HSE06 on r²SCAN+rVV10 geometries predicts that AlN in the NaCl (B1) structure containing 16.7% lithium and 16.7% tantalum on the metal sites (cell and ions relaxed to zero stress, single Al₃₂Li₈Ta₈N₄₈ SQS cell) (remark: this method missed its lab check) has a theoretical VBM–CBM gap (counting any defect levels) of 1.9 eV.

r2SCAN gives polar orthorhombic (Pca21) Hf₀.₅Zr₀.₅O₂ (polar-phase (101) in-plane lattice, ε_∥ = -1%, this phase in its lowest-energy epitaxial orientation, single quasirandom Hf₁₆Zr₁₆O₆₄ supercell) (remark: not checked against measurements) a theoretical VBM–CBM gap of 4.6 eV.

HSE06 on r²SCAN+rVV10 geometries gives Sc/V co-substituted HfO₂ (monoclinic, P21/c) with cation fractions of 9.38% and 9.38%, respectively (cell and ions relaxed to zero stress, single Hf₂₆Sc₃V₃O₆₄ SQS cell) (remark: not checked against measurements) a theoretical VBM–CBM gap (counting any defect levels) of 3.2 eV.

PBEsol predicts that Ba-deficient perovskite BaZrO₃ with 1 Ba-site vacancy and 2 Ba-site Gd per 8 f.u. (zero-stress geometry, most favorable configuration found, SG Pmm2) (remark: not checked against measurements; 4f levels left out) has a theoretical VBM–CBM gap of 3.5 eV.

rev-vdW-DF2 gives AbA BcB-stacked Janus bilayer MoSSe (Se-Mo-S/S-Mo-Se) (in-plane lattice strained +4% along both axes, site letters run upward, cations lowercase and anions uppercase) (remark: not checked against measurements) a theoretical VBM–CBM gap of 0.2 eV.

HSE06 on r²SCAN+rVV10 geometries predicts that antipolar Pbca-HfO₂ with 6.25% of the host cations replaced by scandium and 1.56% of the oxygen sites left vacant to compensate (polar-phase (001) in-plane lattice, ε_∥ = +1%, this phase in its lowest-energy epitaxial orientation, single quasirandom Hf₃₀Sc₂O₆₃ supercell) (remark: not checked against measurements) has a theoretical VBM–CBM gap (counting any defect levels) of 5.2 eV.

HSE06 on r²SCAN+rVV10 geometries predicts that Mg/Hf co-substituted wurtzite AlN with cation-site fractions of 8.33% Mg and 8.33% Hf ((0001) thin film, in-plane biaxial strain -2%, one Al₄₀Mg₄Hf₄N₄₈ quasirandom supercell, homogeneous ferroelectric switching along the path through the planar h-BN-like configuration) has a theoretical VBM–CBM gap (at the transition state) of 3.1 eV.

optB86b-vdW gives WSe₂, 6 layers, AbA/CaC/BcB/CaC/AbA/BcB stacking (stacking sequence read from the bottom up, capital letters denote anions) (remark: not checked against measurements) a theoretical VBM–CBM gap of 1.0 eV.

HSE06 on r²SCAN+rVV10 geometries gives (Si, C)-codoped rock-salt Al₀.₆₇Sc₀.₃₃N with 2.08% of the cations replaced by Si and 2.08% of the anions by C (cell and ions relaxed to zero stress, single Al₃₁Sc₁₆SiCN₄₇ SQS cell) (remark: this method missed its lab check) a theoretical VBM–CBM gap (counting any defect levels) of 2.4 eV.

PBEsol predicts that antipolar Pbca-HfO₂ with 6.25% of the host cations replaced by terbium and 1.56% of the oxygen sites left vacant to compensate (cell and ions relaxed to zero stress, single Hf₃₀Tb₂O₆₃ SQS cell) (remark: not checked against measurements; 4f levels left out) has a theoretical VBM–CBM gap (counting any defect levels) of 3.9 eV.

r2SCAN gives the planar-constrained layered hexagonal phase of Al₀.₇₅Sc₀.₂₅N with 2.08% of the cations replaced by Hf and 2.08% of the anions by C (cell and ions relaxed to zero stress, single Al₃₅Sc₁₂HfCN₄₇ SQS cell) (remark: the same calculation in HSE06 missed its lab check) a theoretical VBM–CBM gap (counting any defect levels) of 2.1 eV.

LDA gives polar orthorhombic (Pca21) HfO2 with Gd on 12.5% of the cation sites and compensating vacancies on 3.12% of the O sites (clamped to the polar phase's (001) plane at +2% biaxial strain, in its own lowest orientation, one quasi-random Hf28Gd4O62 cell) (remark: not checked against measurements; 4f levels left out) a theoretical VBM–CBM gap (counting any defect levels) of 3.8 eV.

HSE06 on r²SCAN+rVV10 geometries gives Y/W co-substituted Pca2₁ HfO₂ (Y on 6.25% of cation sites, W on 3.12% of cation sites) (stress-free cell, one SQS of composition Hf₂₉Y₂WO₆₄, uniform +P to -P reversal, polar ↔ spacer layers) (remark: another path to the same state is lower) a theoretical VBM–CBM gap (at the transition state) of 4.4 eV.

LDA predicts that a bilayer of BiTeI (I-Bi-Te from the bottom) on BiTeI (Te-Bi-I from the bottom) in AbC BcA stacking (stacking sequence read from the bottom up, capital letters denote anions) (remark: not checked against measurements) has a theoretical VBM–CBM gap of 1.3 eV.

HSE06 on r²SCAN+rVV10 geometries gives perovskite CaTiO3 with 2 In for Ti and 1 O vacancy in 8 formula units (lowest arrangement found, stress-free, space group P1) (remark: not checked against measurements) a theoretical VBM–CBM gap of 3.9 eV.

HSE06 on r²SCAN+rVV10 geometries gives anatase-phase TiO₂ in which 1 Zn and 1 W replace Ti atoms in a cell of 16 formula units (zero-stress geometry, most favorable configuration found, SG Pmm2) (remark: not checked against measurements) a theoretical VBM–CBM gap of 3.6 eV.

r²SCAN+rVV10 gives PtSSe/SnS₂ heterobilayer (top/bottom) in AbC/BaC stacking, upper layer Se-Pt-S bottom to top (stacking written from the bottom layer up, anion sites capitalized, lattice mismatch fully accommodated by strain) (remark: not checked against measurements) a theoretical VBM–CBM gap of 0.6 eV.

DD-PBE0 on r²SCAN+rVV10 geometries predicts that Nd/Al co-doped CaTiO₃ perovskite (4 Nd replacing Ca and 4 Al replacing Ti per 8 f.u.) (one SQS supercell relaxed to zero stress, P1 symmetry) (remark: not checked against measurements; 4f levels left out) has a theoretical VBM–CBM gap of 4.3 eV.

HSE06 on r²SCAN+rVV10 geometries predicts that ZnO in the NaCl (B1) structure containing 25% lithium and 25% yttrium on the metal sites (cell and ions relaxed to zero stress, single Zn₂₄Li₁₂Y₁₂O₄₈ SQS cell) (remark: this method missed its lab check) has a theoretical VBM–CBM gap (counting any defect levels) of 4.0 eV.

r2SCAN gives antipolar Pbca-Hf₀.₅Zr₀.₅O₂ with 3.12% of the host cations replaced by strontium and 1.56% of the oxygen sites left vacant to compensate (polar-phase (111) in-plane lattice, ε_∥ = 0%, this phase in its lowest-energy epitaxial orientation, single quasirandom Zr₁₆Hf₁₅SrO₆₃ supercell) (remark: not checked against measurements) a theoretical VBM–CBM gap (counting any defect levels) of 4.4 eV.

PBEsol predicts that tetragonal (P42/nmc) Hf0.5Zr0.5O2 with La on 6.25% of the cation sites, Gd on 6.25% of the cation sites and compensating vacancies on 3.12% of the O sites (stress-free, one quasi-random Hf14Zr14La2Gd2O62 cell) (remark: not checked against measurements; 4f levels left out) has a theoretical VBM–CBM gap (counting any defect levels) of 4.0 eV.

HSE06 on r²SCAN+rVV10 geometries predicts that polar orthorhombic (Pca21) Hf0.5Zr0.5O2 with Tm on 6.25% of the cation sites and compensating vacancies on 1.56% of the O sites (stress-free, one quasi-random Hf15Zr15Tm2O63 cell, lowest unconstrained path found for polarization reversal in 32 formula units) (remark: 4f levels left out) has a theoretical VBM–CBM gap (at the transition state) of 5.4 eV.

HSE06 on r²SCAN+rVV10 geometries predicts that monolayer GaS on a polar monolayer of CuGaP2Se6 (√3×√3 on 1×1 cells, rotated by 30°, the polar layer strained to fit, the polar layer's dipole towards GaS, which lies on its side with the Cu) (remark: not checked against measurements) has a theoretical VBM–CBM gap of 2.0 eV.

PBEsol gives Ca-substituted wurtzite AlN, 6.25% on cation sites, with 2.08% of N sites vacant to compensate (cell and ions relaxed to zero stress, single Al₄₅Ca₃N₄₇ SQS cell) (remark: the same calculation in HSE06 missed its lab check) a theoretical VBM–CBM gap (counting any defect levels) of 1.6 eV.